Co6MoTi (Pmm2); r²SCAN with spin–orbit coupling; magnetocrystalline anisotropy energy per unit volume: 0.71 MJ/m³; anisotropy energy E_ani: 0.070 meV per magnetic atom